At the r2SCAN+rVV10 on rescaled rev-vdW-DF2 geometries level, Ga in place of one Si atom 3.2 Å below the Si-terminated Mo3Si(110) surface (remark: the same calculation in rev-vdW-DF2 missed its lab check on pure metals) shows a substitution energy (Ga taken from gaseous GaH3 minus 3/2 H2, Si returned to solid Si) of -1.05 eV.